Calculated properties

KZrSbO5 (C2/c), on the lattice of KZrPO5; r2SCAN+D3(BJ)-ATM; computed Eg^dir 2.669 eV
BeLi2SiTe4 (I-4); LDA; computed Eg^dir 1.896 eV
Ra2YAsO6 (Fm-3m); HSE06; computed Eg^dir 5.054 eV
KBiSn2O6 (P4mm); TPSS; computed Eg^dir 2.011 eV
PbCdSe2 (R3m); LDA; computed Eg^dir 1.136 eV
Cd2Si2AsP3 (C2), on the lattice of Cd2Ge2AsP3; PBEsol; computed Eg^dir 1.201 eV
Ag2Al2Se2TeS (P1), at 4 GPa; r2SCAN; computed Eg^dir 1.976 eV
CsYSe2 (R3m), using the CsScSe2 cell parameters; HSE06; computed Eg^dir 3.097 eV
MgPbGeO4 (Pmc21); HSE06 (remark: doubtful); computed Eg^dir 0.588 eV
YHOSe (P21/m); HSE06; computed Eg^dir 3.777 eV
ordered In0.25Al0.75Sb (R3m); PBEsol; computed Eg^dir 0.778 eV
Cs2Ag3H5 (C2/m), on the lattice of Cs2Na3H5; optB88-vdW; computed Eg^dir 1.400 eV
Ag2InGaS4 (I-42m); HSE06; computed Eg^dir 1.560 eV
Y2SSe2 (C2/m); r2SCAN; computed Eg^dir 2.216 eV
Mg2CaBN3 (P63/mmc); HSE12; computed Eg^dir 2.310 eV
Au2ZnSnS4 (I-42m), using the Ag2ZnSnS4 cell parameters; N12-SX; computed Eg^dir 0.362 eV
KIrTe2 (P-3m1); PBEsol0; computed Eg^dir 2.563 eV; Hill shear modulus 32.20 GPa; Hill Young's modulus EH 80.77 GPa; single-crystal elastic constant C11 128.7 GPa; single-crystal elastic constant C12 42.31 GPa; single-crystal elastic constant C13 28.78 GPa
β-gallium sesquioxide (C2/m), ε = +2% along [010], all other strain components zero; GW (G₀W₀@r2SCAN); computed Eg^dir 4.335 eV [experiment: unstrained Ga2O3 (β, C2/m): smallest direct gap 4.9 eV (ARPES)]
KNaZn2Sb2 (P-3m1); MN15-L; computed Eg^dir 1.064 eV
GeSi2C3 (Cm), -1% biaxial strain in the (001) plane; HSE06; computed Eg^dir 2.776 eV
1T-hafnium(IV) sulfide (P-3m1), biaxially strained by +1.5% in the (0001) plane; GW (G₀W₀@r2SCAN); computed Eg^dir 3.122 eV
CdSiTeO6 (P312); HSE06; computed Eg^dir 4.900 eV
MgP2 (Pna21), on the lattice of HgP2; DSH; computed Eg^dir 2.565 eV
Mg3Cd2HgTe6 (P3m1); LDA; computed Eg^dir 0.457 eV
Ag2LiGaF6 (Fm-3m); LDA; computed Eg^dir 2.183 eV
2H-stannic sulfide (P-3m1), [1-100] axis strained uniaxially by -2%; HSE06+D3(BJ); computed Eg^dir 2.764 eV [experiment: unstrained SnS2 (CdI2 type (C6), P-3m1): smallest direct gap 2.88 eV (direct transition, optical absorption)]
ZrHf2S3Se3 (P3m1), using the ZrPt2S3Se3 cell parameters; HSE06+D3(BJ); computed Eg^dir 1.016 eV
dibarium stannate (Pbam); LDA; computed Eg^dir 2.422 eV
TeS (P1); optPBE-vdW; computed Eg^dir 1.085 eV
potassium hexafluoroaurate(V) (R-3); PBEsol; computed Eg^dir 2.345 eV
ordered Cd0.5Zn0.5Se0.5Te0.5 (Pmm2), biaxially strained by +3% in the (001) plane; HSE06; computed Eg^dir 1.485 eV
Pb3SnSe4 (R-3m); HISS; computed Eg^dir 0.564 eV